- beta-gallium(III) oxide [C2/m, no. 12], In_Ga–Be_Ga pair, charge 0, spin 1/2, on the Ga site with 4 O at a mean 1.84 Å and the Ga site with 6 O at a mean 2.00 Å, about C1 symmetry, nucleus: Ga with 6 O at 1.91 to 2.10 Å, 2.1 Å from the atom with the most spin: DD-PBE0 on HSE06 geometries (remark: the isotropic part lacks core polarization) ⁶⁹Ga isotropic hyperfine coupling -43.2 MHz, b(⁶⁹Ga) (axial hf term, A∥ = a + 2b) -0.53 MHz
- wurtzite gallium nitride [P6_3mc, no. 186], F_i–Ca_Ga pair, charge -1, spin 1/2, about C1 symmetry, nucleus: Ga with 4 N at 1.93 to 1.97 Å, 1.97 Å from the atom with the most spin: PBEsol on HSE06 geometries (remark: the isotropic part lacks core polarization) ⁶⁹Ga isotropic hyperfine coupling -61.4 MHz, b(⁶⁹Ga) (axial hf term, A∥ = a + 2b) -1.78 MHz